r²SCAN predicts that an O atom (bonded to 4 Zn; 2.91 Å from the defect) at an O vacancy holding one H (charge -1; as H on metal; the missing O was bonded to 4 Zn; nearest metals Zn at 1.6 Å, Zn at 1.7 Å, Zn at 1.7 Å, Zn at 2.2 Å and Zn at 3.5 Å) in amorphous ternary oxide containing gallium and zinc in a mole ratio of 1 to 5 (remark: such values missed their lab check; a learned potential made the glass; metals trap two of the electrons, and in HSE06 such forms are almost never as stable as charge +1) has a quadrupole coupling C_Q of ¹⁷O of -1.98 MHz and a field-gradient asymmetry η of 0.57.

HSE06 on r2SCAN geometries predicts that an O atom (bonded to 2 In and 2 Zn; to 3 In and 2 Zn without the defect; 2.98 Å from the defect) at an O vacancy (charge 0; the missing O was bonded to 3 In; nearest metals In at 1.7 Å, In at 2.3 Å, In at 2.5 Å, In at 3.0 Å and In at 3.2 Å) in amorphous ternary oxide containing indium and zinc in a mole ratio of 2 to 1 (remark: such values missed their lab check; a learned potential made the glass; the structure isn't a minimum in HSE06) has a quadrupole coupling C_Q of ¹⁷O of 4.50 MHz.